DFT results

| crystal | space group | functional | result |
|---|---|---|---|
| InF | #129 | r²SCAN+rVV10 | E_exf 28.9 meV/Å^2; energy per atom required to isolate a layer from the bulk 109 meV/atom; ionisation energy of the monolayer 5.41 eV; electron affinity EEA of the free-standing monolayer 2.93 eV |
| Ca2SeCl2 | R-3m | r²SCAN+rVV10 | E_exf 10.6 meV/Å^2; energy per atom required to isolate a layer from the bulk 31 meV/atom; exfoliation energy from a more stable stacking 12.0 meV/Å^2; ionisation energy of the monolayer 6.74 eV |
| C2H8CuMoN2O4 | #14 | r²SCAN+rVV10 | E_exf 15.8 meV/Å^2; energy per atom required to isolate a layer from the bulk 16 meV/atom; ionisation energy of the monolayer 4.95 eV; electron affinity EEA of the free-standing monolayer 3.22 eV |
| Ni3IrTe8 | #12 | r²SCAN+rVV10 | E_exf 35.8 meV/Å^2; energy per atom required to isolate a layer from the bulk 156 meV/atom; single-layer electronic density of states at the Fermi energy 0.20 per eV per atom; single-layer work function Φ 4.84 eV; monolayer thickness t (top to bottom atomic plane) 2.81 angstrom |
| Sr2Bi2Te5 | #164 | r²SCAN+rVV10 | E_exf 18.4 meV/Å^2; energy per atom required to isolate a layer from the bulk 36 meV/atom; ionisation energy of the monolayer 5.95 eV |
| C10H10CaO8S2 | #2 | r²SCAN+rVV10 | E_exf 19.4 meV/Å^2; energy per atom required to isolate a layer from the bulk 37 meV/atom; exfoliation energy without layer relaxation 38.8 meV/Å^2; ionisation energy of the monolayer 6.12 eV; electron affinity EEA of the free-standing monolayer 2.99 eV |
| CdMn2Br6 | #12 | r²SCAN+U+rVV10 | E_exf 12.5 meV/Å^2; energy per atom required to isolate a layer from the bulk 55 meV/atom; ionisation energy of the monolayer 6.96 eV; electron affinity EEA of the free-standing monolayer 3.27 eV |
| TiTe | #129 | r²SCAN+rVV10 | E_exf 29.1 meV/Å^2; energy per atom required to isolate a layer from the bulk 93 meV/atom; single-layer electronic density of states at the Fermi energy 0.56 per eV per atom; single-layer work function Φ 3.88 eV; net moment μ_net of the free-standing layer 0.30 μB per formula unit |